Calculations on tetragonal Au2Cu2Sn (space group I4mm) with HSE06 hybrid DFT yield a mean density of states in a window of roughly ±0.4 eV centred on E_F of 0.238 states/eV per atom.
With r2SCAN meta-GGA, we obtain for an orthorhombic Co3Ni(100) slab (space group Pmmn) (6.0 Å thick film) a workfunction of 4.92 eV.
Calculations on the point defect Mg_{Si} in tetragonal Hf2Si (space group I4/mcm) (1 out of 8) with GGA-PBEsol yield a mean density of states in a window of roughly ±0.4 eV centred on E_F of 0.594 states/eV per atom.
Calculations on GeSb2SeTe3 (space group Pm) with rev-vdW-DF2 yield an average volume per atom of 29.9 Å^3/atom.
Calculations on a trigonal Fr2ThI6(10-10) slab (space group P-3m1) (7.3 Å thick film) with HISS yield a calculated bandgap of 4.48 eV.
With r2SCAN meta-GGA, we obtain for the (10-10) surface of Sc2Ir3Ga (space group P-3m1) (3.8 Å film) (remark: doubtful) a mean density of states in a window of roughly ±0.2 eV centred on E_F of 0.332 states/eV per atom.
With r2SCAN meta-GGA, we obtain for a slab model of the (110) surface of Ti2VSn (~12 Å thick, indexed on the ordered crystal's axes, outermost Sn replaced by Pb) (remark: doubtful: the cells may be in different spin or electronic states, so their differences needn't come from the stated change) a mean density of states in a window of roughly ±0.2 eV centred on E_F of 0.644 states/eV per atom.
With GGA-PBEsol, we obtain for the point defect Mn_{Cu} in A-site-ordered perovskite SrFe4Cu3O12 (1 out of 6) (remark: doubtful) a substitutional energy of -2.25 eV.
Calculations on a tetragonal La2NiAl4Ge2(100) slab (space group I4/mmm) (4.2 Å thick film) with DFT-LDA yield a mean density of states in a window of roughly ±0.2 eV centred on E_F of 0.567 states/eV per atom.
Calculations on As substituting for S (site 2 of 5) in NbW2S5Te (space group Cm) (10% As) with r2SCAN+D3(BJ) yield an a of 12.72 angstrom, a b of 3.304 angstrom, a c lattice constant of 10.04 angstrom, an average distance from the dopant site to its 3 nearest neighbors of 2.567 angstrom and a relative change in volume per atom of 0.402 %.
With M06-SX, we obtain for monoclinic ZnCd5Se3TeS2 (space group Pm) a calculated bandgap of 1.39 eV.
With HSE06 hybrid DFT, we obtain for a tetragonal Fe2Co(110) slab (space group I4/mmm) (7.9 Å thick film) (remark: doubtful: it includes the strain energy of another functional's geometry) a surface energy of 2.55 J/m2.
With r2SCAN+rVV10, we obtain for the (110) surface of HfTa5Mo4 (space group P4/mmm) (4.5 Å film) a surface energy of 2.92 J/m2.
With HSE06 hybrid DFT, we obtain for the neutral point defect V_{Cd} in tetragonal CsMg2Cd2As3 (space group P4mm) (32-atom supercell, elemental reference states) (remark: doubtful: it includes the strain energy of another functional's geometry) an energy of formation of 2.23 eV.
Calculations on the point defect Li_{Ga} (4-fold site) in orthorhombic Ca2AgGa3Ge4 (space group C222) (1 out of 9) with MACE-MPA-0 (machine-learned potential) (remark: doubtful) yield a substitutional energy of -1.00 eV.
With HSE12s, we obtain for orthorhombic Pd4BiAs3 (space group Imm2) a mean density of states in a window of roughly ±0.2 eV centred on E_F of 0.362 states/eV per atom.
Calculations on orthorhombic In2GaBSb4 (space group Pmm2) with r2SCAN meta-GGA yield an a of 4.289 angstrom, a b of 8.603 angstrom and a c lattice constant of 6.258 angstrom.
Calculations on tetragonal Ti2CrIr (space group P4/mmm) with PBEsol+DMFT yield a largest screened d-shell local moment in the paramagnetic phase of 0.564 μ_B and a maximum short-time (τ = 0) d-shell moment of 2.059 μ_B.
With rVV10, we obtain for cubic SrPdAg4 (space group F-43m) (remark: doubtful: the average over energy may be far from the value at the Fermi level itself, and can even change the other way) a mean density of states in a window of roughly ±0.4 eV centred on E_F of 0.300 states/eV per atom.
Calculations on the neutral point defect V_{Fe} (site 2 of 2) in orthorhombic HfFe6Ga6 (space group Immm) (simulation box of 26 atoms) with r2SCAN meta-GGA yield a mean radial displacement of the defect's first coordination shell (positive outward) of -0.045 angstrom and a maximum atomic displacement in the host lattice of 0.117 angstrom.
Calculations on a NiAs-type IrSb(11-20) slab (12.0 Å thick film) with GGA-PBEsol yield a surface energy of 1.22 J/m2.
With GGA-PBEsol, we obtain for the neutral point defect V_{O} (next to 1 Ta) in trigonal NaBa3Ta2O9 (space group P-3m1) (simulation box of 45 atoms) a mean density of states in a window of roughly ±0.4 eV centred on E_F of 0.534 states/eV per atom.
With TM, we obtain for the point defect Zn_{Pd} (14-fold site) in hexagonal Pd5AuIn3 (space group P6_3/mcm) (1 out of 20) a mean density of states in a window of roughly ±0.4 eV centred on E_F of 0.367 states/eV per atom.
Calculations on an orthorhombic YZr5In6(001) slab (space group Immm) (20.0 Å thick film) with HSE06 hybrid DFT yield a workfunction of 3.94 eV.